an O vacancy near the interface of orthorhombic Hf0.5Zr0.5O2(100) on amorphous SiO2, 5.0 Å into the amorphous SiO2 from interface 1, total charge 0, reaction: Si-Si + H2O → Si-OH + H-Si / RPBE (remark: one path at one site in one model; may include a change elsewhere in the stack; the start differs between HSE06 and r2SCAN; not checked against measurements) / EIS − E(site⁰) − E(H2O, gas) 0.07 eV
non-defect Si-O bond near the interface of a-InGaZnO4 covered by a-SiO2, 0.1 Å into the amorphous InGaZnO4 from interface 2, total charge 0, reaction: Si-O + H2O → Si-OH + H-O / r2SCAN+rVV10 (remark: one path at one site in one model; not checked against measurements) / EIS − E(site⁰) − E(H2O, gas) -0.03 eV / saddle-point energy relative to the neutral site and H2O at infinite separation 1.53 eV
O vacancy near the SiO2/strained-Si0.75Ge0.25(001) interface, strain set by Si, 5.7 Å into the amorphous SiO2 from interface 1, total charge 0, reaction: Si-Si + H2O → Si-OH + H-Si / RPBE (remark: one path at one site in one model; not checked against measurements) / EIS − E(site⁰) − E(H2O, gas) 0.13 eV / saddle-point energy relative to the neutral site and H2O at infinite separation 2.20 eV / EFS relative to neutral site + H2O(g) -0.68 eV
non-defect Zn-O bond near the interface of a-InGaZnO4 covered by a-HfO2, 0.4 Å into the amorphous HfO2 from interface 1, total charge 0, reaction: Zn-O + H2O → Zn-OH + H-O / HISS (remark: one path at one site in one model; not checked against measurements) / EIS − E(site⁰) − E(H2O, gas) -0.63 eV / saddle-point energy relative to the neutral site and H2O at infinite separation 0.93 eV / EFS relative to neutral site + H2O(g) -0.95 eV
regular Si-Si bond near the SiO2/Si(001) interface, 0.2 Å into the amorphous SiO2 from interface 2, total charge 0, reaction: Si-Si + H2O → Si-OH + H-Si / HISS (remark: one path at one site in one model; the bonds that change differ from those named; an end point may not be fully relaxed; not checked against measurements) / EIS − E(site⁰) − E(H2O, gas) -0.01 eV / saddle-point energy relative to the neutral site and H2O at infinite separation 2.54 eV / EFS relative to neutral site + H2O(g) 0.41 eV